Computed values

r2SCAN+U gives TlAgCu2F8 in I422 a calculated smallest direct gap of 0.99 eV and a calculated band gap with SOC of 0.86 eV. HSE06 hybrid DFT gives RbYO2 in R-3m a calculated smallest direct gap of 5.34 eV and a calculated band gap with SOC of 5.14 eV. HSE06 hybrid DFT predicts that RbTl2GeS3 in C2/m has a calculated smallest direct gap of 2.43 eV, a calculated band gap with SOC of 2.04 eV and a calculated min. direct gap (incl. SOC) of 2.20 eV. r2SCAN+rVV10 predicts that CuSe4S2Br2 in P-1 has a calculated smallest direct gap of 0.60 eV. HSE06 hybrid DFT gives Cs2MgH4 in Pnma a calculated smallest direct gap of 4.87 eV and a calculated band gap with SOC of 4.86 eV. HSE06 hybrid DFT gives LaMg3P3 in R-3 a calculated smallest direct gap of 2.27 eV and a calculated band gap with SOC of 1.81 eV. r2SCAN+rVV10 gives PbTcCl6 in C2/m a calculated smallest direct gap of 1.91 eV and a calculated band gap with SOC of 1.79 eV. HSE06 hybrid DFT predicts that C15H9N3O2 in P-1 has a calculated smallest direct gap of 3.38 eV and a calculated band gap with SOC of 3.33 eV. HSE06 hybrid DFT predicts that SrLaAgSe3 in Pnma has a calculated smallest direct gap of 2.32 eV and a calculated band gap with SOC of 2.23 eV. r2SCAN+rVV10 predicts that C8H17N3O4S2 in P21 has a calculated smallest direct gap of 5.21 eV. HSE06 hybrid DFT predicts that RaTe2 in I4/mcm has a calculated smallest direct gap of 1.91 eV, a calculated band gap with SOC of 1.17 eV and a calculated min. direct gap (incl. SOC) of 1.78 eV. HSE06 hybrid DFT gives La2(SO4)3 in R-3c a calculated smallest direct gap of 7.46 eV and a calculated band gap with SOC of 7.39 eV. HSE06 hybrid DFT gives Ca6Sb3As in P21/c a calculated smallest direct gap of 1.52 eV, a calculated band gap with SOC of 1.43 eV and a calculated min. direct gap (incl. SOC) of 1.43 eV. HSE06 hybrid DFT predicts that Rb3CoF6 in P-1 has a calculated smallest direct gap of 4.23 eV. HSE06 hybrid DFT predicts that AgZn(SO4)2 in C2/m has a calculated smallest direct gap of 1.70 eV. HSE06 hybrid DFT predicts that SrLa2SnO6 in R-3 has a calculated smallest direct gap of 5.83 eV, a calculated band gap with SOC of 5.34 eV and a calculated min. direct gap (incl. SOC) of 5.82 eV. HSE06 hybrid DFT gives BaAs in C2/m a calculated smallest direct gap of 0.47 eV, a calculated band gap with SOC of 0.43 eV and a calculated min. direct gap (incl. SOC) of 0.47 eV. r2SCAN meta-GGA predicts that BaCdV2O7 in Pnma has a calculated smallest direct gap of 3.52 eV. r2SCAN meta-GGA gives double perovskite Sr2ZnUO6 a calculated smallest direct gap of 1.98 eV and a calculated band gap with SOC of 1.71 eV. HSE06 hybrid DFT predicts that Ca2HfTiN4 in P2/m has a calculated smallest direct gap of 1.07 eV, a calculated band gap with SOC of 1.04 eV and a calculated min. direct gap (incl. SOC) of 1.04 eV. HSE06 hybrid DFT gives CoTiS2 in Pnma a calculated smallest direct gap of 0.84 eV. HSE06 hybrid DFT gives Ba2CuReO6 in R-3m a calculated smallest direct gap of 1.64 eV, a calculated band gap with SOC of 1.55 eV and a calculated min. direct gap (incl. SOC) of 1.55 eV. r2SCAN+rVV10 predicts that Li2ThSnCl8 in P-1 has a calculated smallest direct gap of 3.65 eV and a calculated band gap with SOC of 3.45 eV. HSE06 hybrid DFT gives Pa6NCl15 in Im-3m a calculated smallest direct gap of 1.12 eV.